Compound, Space group, Method, Volume [Å³ per atom]
TlSe3Cl, P2, r2SCAN+rVV10, 28.8
Li2CaMnF6 (lithium calcium manganese fluoride), R3, r2SCAN+U, 11.4
Ta2NbN5, C2/m, DFT-r2SCAN, 12.6
LaTaON2, Cc, DFT-r2SCAN, 13.3